crystal	space group	system	method	remark	ΔE per interstitial, starting instead from the site a later DFT search found [eV]
Si2Ti	Cmcm	randomly located oxygen interstitial defects (O_i), concentration of 12.1 per 100 host sites	PBEsol	the interstitials may not be on their most stable site; a cell changed shape, which a film might not allow	0.06